Simulation summary

Calculations on B on Hf's site in monoclinic HfO2 (space group P21/c) (net spin 1 μB at charge 0 and 0 μB at charge -1) with HISS + one-dimensional multiphonon theory with HSE06 coupling (remark: it has rearranged away from the named sites; the host also self-traps holes; near or past the s-wave limit, so it only shows fast capture; such values missed their lab check badly, and real capture can be far faster) yield a direct non-radiative multiphonon capture cross-section for holes at room temperature, defect initially in charge state -1 of 2.6e-13 cm².